Q: What does PET-OMAD-S (machine-learned potential) give for MgN4Si2Zn in Pc?
A: The energy of mixing ΔE_mix (reference states: ZnSiN2 and MgSiN2, both in space group Pna21) is -3.768 meV atom⁻¹.